Calculated properties

Q: What does DFT-PBEsol give for the (10-10) face of trigonal Sn6CuAu2Ni3 [#164] (slab thickness = 3.5 Å)?
A: The workfunction is 4.43 eV.